Simulation summary

Calculations on Cs2NiO3 (C2/m) with r²SCAN yield a net spin moment of 0.00 Bohr magnetons per atom.
With PBE, we obtain for CsAcI4 (P2/c) a net spin moment of 0.00 Bohr magnetons per atom.
With r²SCAN, we obtain for tetragonal PdPtCuGa intermetallic (I-4m2, no. 119) a net spin moment of 0.00 Bohr magnetons per atom.
Calculations on cubic LaRh3 intermetallic (Pm-3m, no. 221) with PBE yield a net spin moment of 0.00 Bohr magnetons per atom.
With r²SCAN+U, we obtain for Tl2NiMnO6 (R3) a net spin moment of 0.50 Bohr magnetons per atom.
Calculations on LaBe2H7 (P41212) with r²SCANh yield a net spin moment of 0.00 Bohr magnetons per atom.
Calculations on orthorhombic TiSiO4 (Imm2, no. 44) with HSE06 yield a net spin moment of 0.00 Bohr magnetons per atom.
Calculations on chalcopyrite CuGaS2 with PBE yield a net spin moment of 0.00 Bohr magnetons per atom.